{"formula": "CoCr3Cl12", "sg": "R-3", "xc": "r2SCAN+U+rVV10", "formation energy [eV/atom]": -1.2}
{"formula": "Y2WO6", "sg": "P2_12_12_1", "xc": "r2SCAN+rVV10", "bulk modulus [GPa]": 152}